Computed values

silicon nitride, primary knock-on nitrogen atom, β-Si3N4 structure, PKA off the threefold axes with 3 Si neighbors, 182-atom supercell, 0 K, recoil toward one neighbor at ~3° to that bond axis, 3° from the direction to a bonded neighbor, 90° from the c axis, impact parameter 0.1 Å with the Si atom 1.7 Å ahead, single trajectory, PKA energy 46.9 eV by r²SCAN molecular dynamics -> number of vacant N sites left 1, number of vacant Si sites left 0.00, number of atoms left out of place (interstitial, shifted or on another element's site) 2, number of atoms that took a like atom's site 0.00, final distance of the struck atom from its site 0.0 Å